HSE run on PtGeS in Pca21, #29 finished: ΔH_f = -0.71 eV/atom